Computed values

a-SiO2 with a surface OH coverage of 4.1 per nm², reaction O-H* + MoO2Cl2 → O-MoO2Cl* + HCl at a full inhibitor layer of pinacolborane (bound by HBpin + H* → BC6H12O2* + H2; 2.8 per nm²), 1.45 nm² cell
functional: HSE06-D3(BJ)//r2SCAN+rVV10
remark: not checked against measurements; one patch of a glass that a learned potential made; the reference layer relaxed to a lower form; the slab has a lower form
ΔETS (vs. separated reactants): 1.22 eV
activation barrier relative to the adsorbed state: 1.76 eV
energy of the adsorbed products relative to the separated reactants: 1.06 eV
overall reaction energy, separated reactants to separated products: 0.95 eV

the reaction NiCp2* → Ni(cyclo[CCHCHCHCH])(Cp)* + H* on Ni/Si-terminated NiSi(111) precovered with 1.9 (Cp) per nm², 1.54 nm² cell
functional: rev-vdW-DF2
remark: this method missed its lab check on clean surfaces' barriers; any barrier to entering the layer is left out
transition-state energy referenced to the vapor-phase reactant: -0.44 eV

gaseous Cu(acnac), acnac: 4-methylamino-3-penten-2-onato
functional: ωB97M-V//PBE0-D3(BJ)
spin multiplicity of the lowest-energy spin state: 1

Cl on O's site in amorphous In-Ga-Zn oxide (In:Ga:Zn = 1:3:2), mean over sites, Fermi level at the conduction band minimum, against ½Cl2 and ½O2
functional: HSE06 (relaxed in HSE06)
remark: a learned potential made the glass; not checked against measurements; some of its traps are shallow in r2SCAN, and may ionise in a larger cell
defect formation energy E^f[X^q] for q = -1: 2.90 eV

AlN in the flat-layer P6_3/mmc-type hexagonal structure (planarity imposed), 8.33% of cation sites occupied by B, clamped to the wurtzite phase's (0001) plane at 0% biaxial strain, one quasi-random Al44B4N48 cell
functional: r2SCAN+rVV10
crystal volume per cation-sublattice site: 18.54 Å³
c/a axial ratio: 1.492
mean biaxial stress (tension positive): -26.2 GPa

rupture of the silicon–silicon bond in a Si(OH)3-SiH3 cluster representing silicon by HO2⁻ in aqueous medium without loss of the oxygen–oxygen bond, 3 further explicit waters, etchant at 1 mol/L, associative path
functional: LC-ωPBE-D3(BJ)/SMD//B3LYP-D4
remark: this method missed its lab check
Gibbs free energy of the product complex relative to the separated reactants at 25 °C: -82.5 kJ/mol

regular O atom near the a-HfO2/a-InGaZn4O7 interface, 6.6 Å into the amorphous InGaZn4O7 from interface 2, total charge +1, reaction: O-H → H on another O, sought towards the channel's middle
functional: r²SCAN
remark: one path at one site in one model; not checked against measurements
Ea,fwd: 0.15 eV
reverse barrier: 0.42 eV
ΔE_rxn: -0.27 eV

MoO2(CH3)I adsorbed on Mo(321)
functional: rev-vdW-DF2
remark: some starts fell apart, so it may be short-lived
Bader net charge Q_ads: -2.10 e
ΔΦ (after minus before adsorption) at one adsorbate per 1.11 nm²: -0.06 eV
highest harmonic wavenumber of the adsorbate: 2995 1/cm

initially bare Ni(100), after adsorbing 16.7 S per nm², reaction H2S(g) → S(surface) + H2(g), 0.96 nm² cell
functional: RPBE//r2SCAN+rVV10
remark: r2SCAN+rVV10 missed its lab check; a rebuilt layer, which a real surface needn't reach; its electronic state is in doubt
avg. reaction energy, zero to current coverage: -0.90 eV

HfO2/Si(001) stack, Si atom (bonded to 3 Si at 2.32 to 2.35 Å and 1 Sb at 2.60 Å; bonded to the added Sb; 1.9 Å into the Si from the interface) at a Si dangling bond (backed by three Si) with Sb in place of the Si (charge 0; 0.3 Å into the Si from the interface) in a stack
functional: PBEsol ΔSCF on HSE06 geometries
remark: atoms' shifts narrowly missed their lab check; one small model of the interface; the frozen core made Si's shifts 12% too large in test molecules
Si 2p core-level binding-energy shift ΔEB from the average peak position inside the pristine silicon: -0.02 eV
Si 2p binding energy shift due to initial-state effects, relative to the line averaged over the silicon interior before the defect is introduced: 0.01 eV
total minus initial-state Si 2p binding energy shift, both relative to the interior average of the defect-free Si: -0.03 eV

the aqueous cleavage of the Sn-O bond of Sn(OH)3-OSn(OH)3 (a cluster model of SnO2) by F⁻, 6 further explicit waters, etchant at 1 mol/L, a path on which the metal first binds the new group
functional: r2SCAN-D4/SMD//B3LYP-D4
remark: this method missed its lab check; includes the metal's uptake of water; the metal may hold too few waters; forms with a further bridge, which can be much lower, were left out
complexation free energy at 25 °C (reactant complex minus separated reactants): -132.6 kJ/mol
Gibbs energy of activation for TS1 measured from the separated reactants (Sn-F formation and H transfer, 25 °C): -88.5 kJ/mol
G_rel of the 1st intermediate (intact bond, new metal-bound group other than H2O, T = 25 °C, referenced to separated reactants): -156.3 kJ/mol
G_rel of the 2nd TS (H transfer, 25 °C, reference: reactants at infinite separation): -90.3 kJ/mol
G(INT2) − G(separated reactants) at 25 °C (bond intact, new non-aqua ligand on the metal): -90.1 kJ/mol
Gibbs free energy of the product complex relative to the separated reactants at 25 °C: -111.7 kJ/mol

gas-phase reaction GeCl3(NHMe) → GeCl3 + NHMe
functional: a collision-limit estimate on CCSD(T)//PBE0-D3(BJ)
remark: not checked against measurements
log10(k∞,max/s⁻¹) at 200 °C: -18.0
log10(k∞,max/s⁻¹) at 300 °C: -11.6
log10(k∞,max/s⁻¹) at 400 °C: -7.0

4H-SiC (space group P63mc), complex of O substituting for C and B substituting for Si, 4H polytype, charge +1, on the Si site with 4 C at 1.88 to 1.89 Å and the C site with 4 Si at 1.88 to 1.90 Å, atom: O with 3 Si at 1.84 to 1.85 Å, part of the defect
functional: HSE06 ΔSCF on r2SCAN geometries
remark: such values missed their lab check
O 1s BE shift referenced to the oxygen-on-carbon defect with charge +2: -0.72 eV

gas-phase reaction e + C2F5CN → CN⁺ + C2F5 + 2e, parent molecule: pentafluoropropionitrile
functional: r2SCAN-D4//ωB97X-D3(BJ)
Eth (thermochemical, 0 K): 18.42 eV

a-TiO2 with a surface OH coverage of 4.1 per nm², tricarbonyl(trimethylenemethane)ruthenium adsorbed on a full inhibitor layer of butanethiol (bound by BuSH + OH* → C4H9S* + H2O; 2.7 per nm²), less one molecule per cell,, 1.46 nm² cell
functional: r2SCAN+rVV10
remark: one patch of a glass that a learned potential made
d(H_ads–O_surf), shortest: 2.40 Å
z-position of the precursor Ru relative to the top heavy atom of the undisturbed layer: 1.4 Å
total Bader charge of the adsorbed molecule: -0.01 e

gaseous Re(NH2)⁺, sextet, cation of: amidorhenium
functional: ωB97X-D3(BJ)
harm. freq. (mode 1/6, ascending): 276 1/cm
harm. freq. (mode 2/6, ascending): 712 1/cm
harm. freq. (mode 3/6, ascending): 765 1/cm
harm. freq. (mode 4/6, ascending): 1553 1/cm
harm. freq. (mode 5/6, ascending): 3534 1/cm
harm. freq. (mode 6/6, ascending): 3637 1/cm

Si(111) surface with each topmost Si atom bonded to one H atom, etch step (*Si)GeH(OH)2 → *Si(OH) + GeH(OH)(g) (GeH(OH) leaving), 1.15 nm² cell
functional: r2SCAN+rVV10
equilibrium length of the product's new Si-O bond: 1.66 Å

gas-phase dissociative ionization e⁻ + Si(OH)(OtBu)2 → Si(OtBu)2 + OH⁺ + 2 e⁻
functional: PBE0-D3(BJ)//ωB97X-D3(BJ)
remark: not checked against measurements
Eth (thermochemical, 0 K): 16.43 eV

aqueous complex formation ([Hf(OH)2(H2O)6]^2+ + C6H8O7 = [Hf(C6H6O7)(H2O)5]^2+ + 3 H2O), ligand, in any protonation state: citrate
functional: r2SCAN-D4/SMD//B3LYP-D4 with no outer waters
remark: not checked against measurements, and ωB97M-V/SMD's mean absolute error on binding constants is 8.1 log units
log Keq at 25 °C: 9.8

non-crystalline ZrO2, reaction Zr-O + H2O → Zr-OH + H-O of one molecule with one Zr-O bond, at one 1.99 Å bond picked for a low transition state, with the attacked Zr bonded to 6 O, and the leaving O to 2 Zr at an angle of 119° to the bond
functional: PBE0-D3(BJ) on r2SCAN+rVV10 geometries
remark: a learned potential made the glass; the attacked bond doesn't fully break
calculated Γ-point band gap of the cell at the transition state: 5.87 eV
calculated Γ-point electronic gap of the cell in the reaction's final state: 5.83 eV

NH3⁺ + Ni⁻ ion-pair channel in gas-phase electron–Ni(NH3) collisions
functional: r2SCAN-D4//ωB97X-D3(BJ)
remark: not checked against measurements; a ground state's spin is unsure
Eth (thermochemical, 0 K): 9.65 eV

Pt/1T-SnS2 monolayer with one upper-face S monovacancy (one Pt atom, no substrate)
functional: rev-vdW-DF2 on r2SCAN+rVV10 geometries
remark: not checked against measurements; from below, a trap on the path costs more to leave
out-of-plane diffusion barrier across the sheet from the top side, from the landing site: 1.72 eV
energy barrier for penetration through the sheet from below, measured from the landing site: 1.66 eV

cleavage of the Si–O bond by aqueous OH⁻ in the Si(OH)3-OSi(OH)3 cluster model of SiO2, 1 further explicit water, etchant at 1 mol/L, associative path
functional: PBE0-D3(BJ)/SMD//B3LYP-D4
remark: this method missed its lab check; with so few waters the separated reactants lie too high, so the etchant seems too reactive
Gibbs free energy barrier at 25 °C (largest rise from the reactants or any preceding minimum): 58.5 kJ/mol
log10 of the Eyring rate constant per bond (s⁻¹) at 25 °C and 1 M etchant: 2.5

N(CH3)2(a) → CH3NCH2(a) + H(a) on the Al-terminated (100) face of RuAl
functional: rev-vdW-DF2
length of the breaking C-H bond in the transition state: 1.85 Å
ν_imag of the transition state (magnitude, slab frozen): 517 1/cm
Bader charge on the adsorbate in the transition state (net): -0.97 e
zero-point energy correction to the forward activation energy: -0.18 eV

[Cu(C2H3N3)(H2O)5]2+ cation in aqueous media, octahedral, doublet, ligand bound by 1 ring N, protonated at ring N; ligand, in any protonation state: 1,2,4-triazole
functional: B3LYP-D4/C-PCM with no outer waters
d(Cu–N_ring): 1.977 Å
shortest Cu–OH2 bond length: 2.018 Å
maximum Cu–O distance to coordinated water: 2.331 Å

gaseous TiCpMe3, name: (cyclopentadienyl)trimethyltitanium
functional: ωB97M-V//ωB97X-D3(BJ)
E(cation, rearranged minimum) − E(cation, neutral geometry): -2.99 eV
energy change on structural relaxation of the anion after vertical electron attachment: -0.43 eV

theta-Al2O3 (space group C2/m), O-site vacancy, charge -1, spin 1/2, on the O site with 3 Al at a mean 1.79 Å, about Cs symmetry, nucleus: O with 4 Al at 1.80 to 2.00 Å, 1.96 Å from the atom with the most spin
functional: PBEsol on HSE06 geometries
isotropic hyperfine parameter a for ¹⁷O: -14.5 MHz
oxygen-17 anisotropic hyperfine constant b, defined by A∥ = a + 2b: -0.25 MHz
e²qQ/h for ¹⁷O: -0.93 MHz
integrated spin magnetization in the atom's Voronoi volume: 0.003 electrons

tetragonal (P42/nmc) HfO2 with Gd on 6.25% of the cation sites and compensating vacancies on 1.56% of the O sites, stress-free, one quasi-random Hf30Gd2O63 cell
functional: HSE06 on r2SCAN+rVV10 geometries
remark: the same calculation in r2SCAN+rVV10 missed its lab check
energy relative to the polar orthorhombic Pca2_1 phase: 37.9 meV per formula unit

the reaction CHC* → C2* + H* on Hf/N-terminated HfN(100)
functional: RPBE//rev-vdW-DF2
remark: not checked against measurements; the program warned about an electronic state
reaction energy for separately adsorbed reactants and products: 0.31 eV

amorphous indium-zinc oxide (1:3 In:Zn), Zn atom (bonded to 4 O; to 3 O without the defect; 2.60 Å from the defect) at an O vacancy holding two H (charge +2; as one H on metal and a hydroxyl; the missing O was bonded to 2 In and 2 Zn; nearest metals Zn at 1.8 Å, Zn at 2.3 Å, In at 2.5 Å, In at 2.6 Å and Zn at 2.8 Å)
functional: LAK on r2SCAN geometries
remark: such values missed their lab check; a learned potential made the glass
C_Q (e²qQ/h) of ⁶⁷Zn: 40.4 MHz

aqueous Si–N hydrolysis assisted by H3PO4 at the Si(OH)-NH corner site of a Si4(NH)6 cage cluster model of silicon nitride with the remaining corners capped by H, 3 further explicit waters, etchant at 1 mol/L, an alternative to the lowest path found, associative path
functional: LC-ωPBE-D3(BJ)/SMD//B3LYP-D4
remark: this method missed its lab check; ωB97M-V's Si-N barriers are far below those from measured etch rates
Gibbs free energy barrier at 25 °C (largest rise from the reactants or any preceding minimum): 35.9 kJ/mol

SrHfO3 (perovskite, 8 f.u. cell, 1 Ta in place of Hf, 1 N in place of O), lowest arrangement found, stress-free, space group P1, pseudocubic axes a ≤ b ≤ c
functional: GGA-PBEsol
remark: the same calculation in PBEsol on the r2SCAN+rVV10 structure missed its lab check
optical relative permittivity parallel to a: 4.57
high-frequency relative permittivity ε∞ in the b direction: 4.59
clamped-ion dielectric constant in the c direction: 4.77